Nb3TiMo4 in P4/mmm by HSE06 hybrid DFT -> theoretical band gap 0.00 eV